* hydrogenated amorphous SiCN with 21 atomic percent hydrogen (simulated as Si$_{46}$N$_{32}$C$_{26}$H$_{28}$), reaction Si-C + NH3 → Si-NH2 + H-C of one molecule with one Si-C bond, one site selected for low TS energy, d(Si–C) = 1.96 Å, attacked Si with 1 H and 3 C neighbors, leaving C with 4 Si, ∠Si–C–Si = 87°, 99°, 117° from the attacked bond: rev-vdW-DF2 on r2SCAN+rVV10 geometries (remark: the same calculation in r2SCAN+rVV10 missed its lab check on reaction energies; the glass is a bond-switching model; this glass's gap and easiest reactions may be those of defects) energy of the product minus that of the free molecule plus the empty glass -0.56 eV
* the reaction CH3CH(CH3)C(CH3)CH3* → CH3C(CH3)C(CH3)CH3* + H* on Al-terminated RuAl(100): optB88-vdW//rev-vdW-DF2 (remark: not checked against measurements) ΔE$_{rxn}$ (species adsorbed separately) 0.38 eV
* amorphous SiO$_{2}$ surface bearing 4.1 OH groups per nm², reaction Mo(cht)(CO)3 → Mo(cht)(CO)2* + CO (Mo(cht)(CO)3 = tricarbonyl(cycloheptatriene)molybdenum) at a full inhibitor layer of butylphosphonic acid (bound by BuPO3H2 + OH* → PC4H10O3* + H2O; 3.4 per nm²), less one molecule per cell,, A = 1.45 nm² per cell: HSE06-D3(BJ)//r2SCAN+rVV10 (remark: not checked against measurements; a spectator ligand has slipped on or left its metal; one patch of a glass that a learned potential made; the slab has a lower form) energy change of reaction from isolated reactants to adsorbed products 1.15 eV, ΔE$_{rxn}$ (separated reactants → separated products) 1.32 eV
* MgSiO$_{3}$ in the amorphous state, reaction Si-O + H2O → Si-OH + H-O of one molecule with one Si-O bond, one scissile bond (1.6 Å, chosen for a low TS), attacked Si center bound to 4 O, leaving-group O to 1 Si and 3 Mg at 116°, 118° and 139° to the scissile bond: rev-vdW-DF2 on r2SCAN+rVV10 geometries (remark: the same calculation in r2SCAN+rVV10 missed its lab check on reaction energies; a learned potential made the glass; other bonds change too; the search is unsure in glasses with a metal; the attacked bond doesn't fully break; counted from a lower form of the glass) energy of the product minus that of the free molecule plus the empty glass -0.07 eV
* reaction Ir(cyclo[CCH2CH2CHCHCH2CH2CH])(Cp)* → Ir(Cp)* + cyclo[CCH2CH2CHCHCH2CH2CH]* on Ir(111): r2SCAN+rVV10//rev-vdW-DF2 (remark: this method puts whole depositions too far uphill) ΔE$_{rxn}$ (species adsorbed separately) 0.13 eV
* amorphous Si3N4 with 4.3 NH2 and 4.3 NH per nm², reaction N-H* + SiMe3(NMe2) → N-SiMe3* + HNMe2 (SiMe3(NMe2) = (dimethylamino)trimethylsilane), 1.16 nm² cell: HSE06-D3(BJ)//r2SCAN+rVV10 (remark: not checked against measurements; its edge-sharing tetrahedra may be unusually reactive; one patch of a glass that a learned potential made; the slab has a lower form) energy change of reaction from isolated reactants to adsorbed products -1.07 eV, ΔE$_{rxn}$ (separated reactants → separated products) -0.54 eV, desorption energy of the gaseous by-product 0.53 eV
* Ru(PF$_{3}$)$_{4}$* dissociation to Ru(PF$_{3}$)$_{3}$* + PF$_{3}$* over the Ru/Si-terminated CsCl-type RuSi(110) slab: r2SCAN+rVV10//rev-vdW-DF2 (remark: this method puts whole depositions too far uphill) ΔE$_{rxn}$ (species adsorbed separately) -1.66 eV
* reaction cyclo[CH2CH2CH2CHCH]* → cyclo[CH2CH2CHCHCH]* + H* on Mo/Si-terminated tetragonal MoSi2(110): RPBE//rev-vdW-DF2 (remark: not checked against measurements) ΔE$_{rxn}$ (species adsorbed separately) 0.33 eV
* H loss from CH$_{2}$OH* to give CHOH* and H* on the N-terminated (10-11) facet of epsilon-TaN: rev-vdW-DF2 (remark: not checked against measurements) ΔE$_{rxn}$ (species adsorbed separately) -0.54 eV
* dissociation of adsorbed CH$_{3}$C(CH$_{2}$)OH into adsorbed CH$_{3}$C(CH)OH and H on Ru(10-11): optB88-vdW//rev-vdW-DF2 (remark: not checked against measurements) ΔE$_{rxn}$ (species adsorbed separately) -0.34 eV
* TiN(100) (clean surface), reaction [C4H9S]* + WCl5 → Cl* + [C4H9S]WCl4 at a full inhibitor layer of butanethiol (bound by BuSH → C4H9S* + ½ H2; 5.6 per nm²), A = 1.78 nm² per cell: rev-vdW-DF2//r2SCAN+rVV10 (remark: not checked against measurements; other bonds change too; the reference layer relaxed to a lower form) ΔE$_{rxn}$ (separated reactants → separated products) 0.63 eV
* bare tungsten(110), reaction [C2H5S]* + HfCl4 → Cl* + [C2H5S]HfCl3* at a full inhibitor layer of ethanethiol (bound by EtSH → C2H5S* + ½ H2; 6.1 per nm²), less one molecule per cell,, A = 1.48 nm² per cell: r2SCAN+rVV10 (remark: not checked against measurements) energy change of reaction from isolated reactants to adsorbed products -1.53 eV
* the reaction Rh(CH2CHCH2)2* + H* → Rh(CH2CHCH2)* + CH3CHCH2* on Al/Rh-terminated RhAl(110): r2SCAN+rVV10//rev-vdW-DF2 (remark: this method puts whole depositions too far uphill) ΔE$_{rxn}$ (species adsorbed separately) 0.33 eV
* otherwise clean Si(001) 2×1 surface with one P atom in the nearest equivalent outermost-layer site not bonded to the site, reaction BH2* → BH* + H* (decomposition of an adsorbed fragment; the group's H moves to a surface Si atom that is three or more bonds from its site, and its B atom bonds to a surface Si atom that is two bonds from its site) at the two atoms of one dimer (Si-BH2 and Si-H), A = 2.36 nm² per surface cell: rev-vdW-DF2//r2SCAN+rVV10 (remark: not checked against measurements; a bare dimer is flat rather than buckled in some state; the surface rearranged as it relaxed) reaction energy, E(products) − E(reactants) -0.23 eV, ΔE$_{r}$ to the product at the lowest-energy site found -0.60 eV
* dissociation of adsorbed MoO$_{2}$I into adsorbed MoO$_{2}$ and I on Mo(110): optB88-vdW//rev-vdW-DF2 (remark: this method puts whole depositions too far uphill; a bond is so stretched that an adsorbate may be little more than its pieces) ΔE$_{rxn}$ (species adsorbed separately) -0.18 eV
* phosphosilicate glass (PSG) with P:Si = 1:8 (Si$_{32}$P$_{4}$O$_{74}$ model), reaction Si-O + H2 → Si-H + H-O of one molecule with one Si-O bond, one site chosen for a low-lying TS, d(Si–O) = 1.63 Å, ∠Si–O–Si = 127°, 4 O on the attacked Si, 2 Si on the leaving O: PBE0-D3(BJ) on r2SCAN+rVV10 geometries (remark: the same calculation in r2SCAN+rVV10 missed its lab check on reaction energies; the glass is a bond-switching model) energy of the product minus that of the free molecule plus the empty glass 0.84 eV
* reaction SiOC(CH3)(CHC(CH3)(O))* → acac* + Si* on Si-terminated CoSi2(111), acac: acetylacetonate: RPBE//rev-vdW-DF2 (remark: not checked against measurements) ΔE$_{rxn}$ (species adsorbed separately) 0.41 eV
* the reaction CH3CH(CH3)OH* → CH3CH(CH3)O* + H* on Rh(111): r2SCAN+rVV10//rev-vdW-DF2 (remark: not checked against measurements; the slab's lower magnetic state isn't used) ΔE$_{rxn}$ (species adsorbed separately) -0.42 eV
* amorphous Ta$_{2}$O$_{5}$ surface bearing 4.7 OH groups per nm², reaction C4H12NSi* + H2O → C4H13NOSi + H* at a full inhibitor layer of bis(dimethylamino)dimethylsilane (bound by SiMe2(NMe2)2 + H* → SiC4H12N* + C2H7N; 3.1 per nm²), A = 1.27 nm² per cell: ωB97M-V//r2SCAN+rVV10 (remark: r2SCAN+rVV10 missed its lab check on layers' densities and losses; one patch of a glass that a learned potential made; the slab has a lower form) energy change of reaction from isolated reactants to adsorbed products -0.30 eV, ΔE$_{rxn}$ (separated reactants → separated products) 0.79 eV, desorption energy of the gaseous by-product 1.09 eV
* Si(100)-(2×1), with one H on each dimer atom, reaction Si-H* + Si(nPr)(OMe)3 → Si-OMe* + SiH(nPr)(OMe)2 (Si(nPr)(OMe)3 = trimethoxy(propyl)silane), 1.18 nm² cell: rev-vdW-DF2//r2SCAN+rVV10 (remark: not checked against measurements) energy change of reaction from isolated reactants to adsorbed products -0.13 eV, ΔE$_{rxn}$ (separated reactants → separated products) 0.27 eV, desorption energy of the gaseous by-product 0.40 eV
* AlCl_ads + H_ads → Al_ads + HCl_ads on the (111) surface of copper: r2SCAN+rVV10//rev-vdW-DF2 (remark: this method puts whole depositions too far uphill) ΔE$_{rxn}$ (species adsorbed separately) 2.31 eV
* fluorinated (111) surface of cubic bixbyite In$_{2}$O$_{3}$, 3.4 F atoms/nm², ligand transfer F* + SOCl2 → Cl* + SOFCl, which hands Cl to a top In atom (originally bonded to 3 O and 3 F), surface area of 1.78 nm² per cell: rev-vdW-DF2//r2SCAN+rVV10 (remark: not checked against measurements; the product has a lower form) ΔE$_{rxn}$ (separated reactants → separated products) 1.07 eV, product desorption energy 0.61 eV
* dissociation of adsorbed Mo(PF$_{3}$)$_{2}$ into adsorbed Mo(PF$_{3}$) and PF$_{3}$ on the Si-terminated Mo$_{3}$Si(110) surface: r2SCAN+rVV10//rev-vdW-DF2 (remark: this method puts whole depositions too far uphill) ΔE$_{rxn}$ (species adsorbed separately) 0.17 eV
* NH$_{3}$* + Cl* → NH$_{2}$* + HCl* step on the (111) surface of Ni: optB88-vdW//rev-vdW-DF2 (remark: not checked against measurements) ΔE$_{rxn}$ (species adsorbed separately) 1.69 eV